Simulation summary

Pd4Au5 [Immm] by DFT (r2SCAN) -> interband contribution to ε2 at 0.5 eV 39, interband contribution to ε2 at 0.75 eV 35, interband contribution to ε2 at 1 eV 31, interband contribution to ε2 at 1.25 eV 26, interband contribution to ε2 at 1.5 eV 22, interband contribution to ε2 at 2 eV 16
EuCdSn [P63mc] by DFT (r2SCAN) -> interband contribution to ε2 at 3 eV 14, interband contribution to ε2 at 5 eV 5.6
ScTaRu2 [P4/mmm] by DFT (r2SCAN) -> interband contribution to ε2 at 3 eV 20, interband contribution to ε2 at 5 eV 16
Sc4MgRu2Ga [R-3m] by DFT (r2SCAN) -> interband contribution to ε2 at 0.5 eV 76, interband contribution to ε2 at 0.75 eV 52, interband contribution to ε2 at 1 eV 35, interband contribution to ε2 at 1.25 eV 21, interband contribution to ε2 at 1.5 eV 15, interband contribution to ε2 at 2 eV 17
Mg2RhPt [P4/mmm] by DFT (r2SCAN) -> interband contribution to ε2 at 3 eV 8.0, interband contribution to ε2 at 5 eV 5.3
HfTi3Zn2 [P4mm] by DFT (r2SCAN) -> interband contribution to ε2 at 0.5 eV 18, interband contribution to ε2 at 0.75 eV 20, interband contribution to ε2 at 1 eV 29, interband contribution to ε2 at 1.25 eV 26, interband contribution to ε2 at 1.5 eV 27, interband contribution to ε2 at 2 eV 28
Ti2O [Cmcm] by DFT (r2SCAN) -> interband contribution to ε2 at 0.5 eV 43, interband contribution to ε2 at 0.75 eV 30, interband contribution to ε2 at 1 eV 29, interband contribution to ε2 at 1.25 eV 41, interband contribution to ε2 at 1.5 eV 28, interband contribution to ε2 at 2 eV 20
LaY2Pd2 [P4/mbm] by DFT (r2SCAN) -> interband contribution to ε2 at 3 eV 8.7, interband contribution to ε2 at 5 eV 7.3
MnCo3 [Pmmn] by DFT (r2SCAN) -> interband contribution to ε2 at 0.5 eV 86, interband contribution to ε2 at 0.75 eV 44, interband contribution to ε2 at 1 eV 32, interband contribution to ε2 at 1.25 eV 30, interband contribution to ε2 at 1.5 eV 28, interband contribution to ε2 at 2 eV 24
ScZr2ZnO [P4/mmm] by DFT (r2SCAN) -> interband contribution to ε2 at 3 eV 17, interband contribution to ε2 at 5 eV 6.2
Sn4AsTe3 [P4/mmm] by r2SCAN+rVV10 -> interband contribution to ε2 at 3 eV 14, interband contribution to ε2 at 5 eV 2.5
ScTiCu4GaAl [P4/mmm] by DFT (r2SCAN) -> interband contribution to ε2 at 3 eV 15, interband contribution to ε2 at 5 eV 12
ErCuP2 [Pnma] by DFT (r2SCAN) -> interband contribution to ε2 at 3 eV 16, interband contribution to ε2 at 5 eV 9.2
Sr2Au4Ge3Si [P-4m2] by DFT (r2SCAN) -> interband contribution to ε2 at 0.5 eV 53, interband contribution to ε2 at 0.75 eV 39, interband contribution to ε2 at 1 eV 26, interband contribution to ε2 at 1.25 eV 20, interband contribution to ε2 at 1.5 eV 17, interband contribution to ε2 at 2 eV 12
La2Ir4InSn3 [P-4m2] by DFT (r2SCAN) -> interband contribution to ε2 at 0.5 eV 37, interband contribution to ε2 at 0.75 eV 42, interband contribution to ε2 at 1 eV 30, interband contribution to ε2 at 1.25 eV 26, interband contribution to ε2 at 1.5 eV 20, interband contribution to ε2 at 2 eV 17
YMg3Ag [P21/m] by DFT (r2SCAN) -> interband contribution to ε2 at 0.5 eV 95, interband contribution to ε2 at 0.75 eV 74, interband contribution to ε2 at 1 eV 43, interband contribution to ε2 at 1.25 eV 27, interband contribution to ε2 at 1.5 eV 22, interband contribution to ε2 at 2 eV 17